Computed values

[harmonic transition-state theory on optB88-vdW//rev-vdW-DF2] elementary step Ir(CH2CHCH2)3* + H* → Ir(CH2CHCH2)2* + CH3CHCH2* on Ir(111) (remark: the same calculation in rev-vdW-DF2 missed its lab check on barriers; only an estimate, as no saddle converged): common logarithm of the rate constant of the forward reaction in s⁻¹ per site, at 200 °C and unit coverages = 4.3, common logarithm of the rate constant of the forward reaction in s⁻¹ per site, at 300 °C and unit coverages = 5.9, common logarithm of the rate constant of the forward reaction in s⁻¹ per site, at 400 °C and unit coverages = 6.9, base-10 logarithm of the per-site reverse rate constant in s⁻¹ at 300 °C and unit coverages = -16.8